First-principles data

[optPBE-vdW] TiTaHf2O8 in C222: volume per atom = 13.6 Å3/atom
[HSEsol] AlIn4P4Sb in Imm2, pressure: 2 GPa: theoretical smallest direct gap = 1.072 eV, median optical excitation energy = 4.647 eV
[MS1] SnAu2Mn in Fm-3m, +1.5% [111] uniaxial strain, lateral dimensions fixed: magnetic moment per atom = 1.09 μ_B/atom
[r2SCAN meta-GGA] Zn2CuCdO4 in P2/m: shortest O nearest-neighbour distance = 1.944 angstrom, maximum first-shell O–neighbour separation r_max = 2.384 angstrom
[DFT (PBEsol)] Cs2Cu2ZrTe4 in C2 (remark: doubtful: it relaxed to a cell whose proportions differ from the given one's by over 8%): volume per atom = 32.7 Å3/atom
[r2SCAN meta-GGA] VNb2Ta3As3P3 in C2, ε_[001] = +1.5%, uniaxial: volume per atom = 16.4 Å3/atom
[DFT (PBEsol)] SnEuSeTe in I-4m2: magnetic moment per atom = 1.73 μ_B/atom
[r2SCAN meta-GGA] Cd2Sn2S3Se in R-3m (remark: doubtful: the gap is so narrow that the bands may be inverted): directional harmonic mean hole mass ⟨1/m_h*⟩⁻¹ = 0.401 m₀